Calculated properties

formula; space group; case; theory; remark; result
Al2ScLaO6; Imm2; (100) face, 8.0 Å slab; r2SCAN; -; E_vac − E_CBM 2.81 eV
W2MoSi6; Fmmm; neutral W vacancy, 27-atom cell; PBEsol; -; electronic density of states near the Fermi level (within about 0.4 eV) 0.160 states/eV per atom
In2PSb; R3m; antimony-site selenium (SeSb), 1 of 7 replaced; PBEsol; -; substitution energy E_sub -0.64 eV
MoHfSi; Pnma; (010) face, 3.5 Å slab; MACE-MPA-0 (machine-learned potential); -; surface energy γ 2.34 J/m²
KCsH2F4; I422; -; LDA; -; "mass per unit volume 3.518 g cm⁻³; mean NN distance 1.570 Å; unit-cell edge length a 5.759 Å; c-axis length 7.117 Å; mean Cs–neighbor distance (8 nearest neighbors) 2.847 Å; mean K–neighbor distance (8 nearest neighbors) 2.847 Å"
WN (tungsten mononitride); -; film, in (11-20) orientation,, ~7 Å thick, outermost W replaced by Mo; PBE; -; "mean NN distance 2.137 Å; vertical distance between the top and bottom atoms 5.573 Å; nearest-neighbour separation between a substitutional atom and the host film 2.117 Å"
SnHf2SiO8; I-4m2; -; PBEsol; doubtful: the cell and its end members may not have kept one structure; enthalpy of mixing ΔH_mix from the I41/amd end members HfSiO4 and HfSnO4 34.87 meV per atom
SrCeO3; P3m1; under -1.5% of biaxial strain in the (0001) plane (on the ordered crystal's own axes); PBE0; -; "calculated width of the largest electronic gap close to EF 4.347 eV; calculated HOMO-LUMO energy gap ΔEHL 4.347 eV"